DFT results

r²SCAN predicts that ScZrPd (P4mm, #99) has a calculated bandgap of 0.00 eV. r2SCAN+U gives KPbCr₂F₉ (Pnma, #62) a magnetic transition temperature (MFA) of 57 K, a Weiss temperature of -56 K and a bandwidth of spin-wave excitations of 9.9 meV.